{"formula": "Na2Mn2RhO6", "sg": "No. 12", "xc": "HSE", "sizes of the largest moments within atomic spheres (Mn) [μB]": 3.48}
{"formula": "YAu2Al", "sg": "No. 194", "case": "197Au Mössbauer effect", "xc": "r²SCAN", "quadrupole splitting (Au) [mm/s]": 0.44, "field gradient Vzz (Au) [×10²¹ V/m²]": 4.11, "field gradient's asymmetry (Au)": 0.00}
{"formula": "CuInO(PO4)", "sg": "No. 62", "case": "T = 600 K", "xc": "r²SCAN", "lattice thermal conductivity [W/(m K)]": 2.4, "isotopically pure lattice thermal conductivity [W/(m K)]": 2.4, "lattice thermal conductivity in 100 nm grains [W/(m K)]": 2.0, "lattice thermal diffusivity [mm²/s]": 0.76, "heat capacity weighted anharmonic linewidth percent of frequency": 4.3}
{"formula": "O-form P2O5", "case": "N at the O position (N_O), Wyckoff position 16b at (0.07, 0.36, 0.47), most favourable chemical potential limit for the defect", "xc": "r2SCAN with HSE06 band edges", "remark": "further charges may be stable", "formation energy with Fermi level in mid gap [eV]": 1.38}
{"formula": "P63/mmc CuS(0001) on Fm-3m YSb(100)", "xc": "r2SCAN+rVV10", "work of separation [J/m²]": 0.93, "shortest distance across [Å]": 2.60, "contact potential [eV]": 1.16}
{"formula": "RuPd7", "sg": "No. 225", "xc": "r2SCAN with spin–orbit coupling", "orbital moments (spins along c, Ru) [μB]": 0.131, "orbital moments (spins along a, Ru) [μB]": 0.114}
{"formula": "AgTiMoO6", "sg": "P1", "xc": "r2SCAN shifted to the HSE06 gap", "refractive index at 589 nm": 2.00}
{"formula": "Ba5Hg2Sb4O2", "sg": "No. 12", "xc": "r2SCAN+rVV10", "field gradient Vzz (Hg) [×10²¹ V/m²]": -11.3, "field gradient's asymmetry (Hg)": 0.47, "quadrupole coupling size (Hg) [MHz]": 106, "highest NQR line (Hg) [MHz]": 54.8}
{"formula": "Y4N2S3", "sg": "Pnnm", "case": "S on N's site", "xc": "r2SCAN with HSE06 band edges", "remark": "further charges may be stable", "transition level above valence band (+1/0) [eV]": 2.08, "transition level below conduction band (+1/0) [eV]": 0.05}
{"formula": "27R-SiC", "sg": "R3m", "case": "electrons", "xc": "r2SCAN with spin–orbit coupling", "highest power factor over relaxation time (300 K) [×10¹⁰ W/(m K² s)]": 8.1, "highest power factor over relaxation time (600 K) [×10¹⁰ W/(m K² s)]": 18, "highest power factor over relaxation time (900 K) [×10¹⁰ W/(m K² s)]": 39}
{"formula": "WMo2Se6", "sg": "No. 156", "xc": "r2SCAN with spin–orbit coupling", "remark": "The undoped crystal's own electrons and holes change the coefficient by 10 μV/K or more up to 10¹⁸ per cm³ at 900 K, and the second set's often at heavier doping and lower temperature too. Those values hang on the gap, and on giving electrons and holes the same relaxation time. r2SCAN usually makes a gap too narrow. HSE06 gives these bands a gap of 1.30 eV", "undoped Seebeck coefficient (c, 600 K) [μV/K]": -711, "undoped Seebeck coefficient (c, 900 K) [μV/K]": -419}
{"formula": "AsP5", "sg": "No. 8", "case": "Se at the P position (Se_P), Wyckoff site 2a, x = 0.26, y = 0, z = 0.14", "xc": "HSE", "transition level above valence band (+1/0) [eV]": 0.25, "transition level below conduction band (+1/0) [eV]": 0.52, "transition level above valence band (0/-1) [eV]": 0.47, "transition level below conduction band (0/-1) [eV]": 0.30}
{"formula": "MnScInTe3", "sg": "No. 63", "xc": "r2SCAN with spin–orbit coupling", "orbital moments (spins along [−0.93 1 0], Mn) [μB]": 0.045, "orbital moments (spins along [1 0.07 0], Mn) [μB]": 0.042}
{"formula": "MnNiAs", "sg": "No. 189", "xc": "r2SCAN with spin–orbit coupling", "magnetic anisotropy constant [MJ/m³]": 0.27, "magnetic anisotropy energy [meV per magnetic atom]": 0.069}
{"formula": "In0.3125Al0.375Ga0.3125As0.25Sb0.75/InAs heterojunction, strained to InAs (001)", "xc": "HSE06 with spin–orbit coupling", "electron barrier from the first layer into the second [eV]": -0.986, "calculated first layer's gap [eV]": 0.877}
{"formula": "Bi(0001) on TiO2(100) (rutile structure)", "xc": "r2SCAN+rVV10", "remark": "this method failed a lab check: a work of adhesion's change between two substrates", "work of separation [J/m²]": 0.31, "work of adhesion (at most twice the metal's surface energy) [J/m²]": 0.31, "contact angle [degrees]": 90}